Crystal & Symmetry & Theory & Mixing energy relative to RbAuI₃ and RbAuCl₃ in the C2/m structure [meV atom⁻¹] & Directionally averaged hole effective mass (harmonic mean) [m0] \\
\hline
Rb2Au2I3Cl3 & P1 & PBEsol & 4.842 & 0.194 \\